Calculated properties

With DFT (r2SCAN), we obtain for ordered Mg$_{0.75}$Cd$_{0.25}$O (Pm$\bar{3}$m) a volume of 10.6 Å³/atom.